crystal; theory; adsorption energy of intact N2 from a machine-learned potential, with geometries optimized by the same potential [eV]
(211)-oriented Pu2C3-type La2C3 surface; PET-MAD; -1.58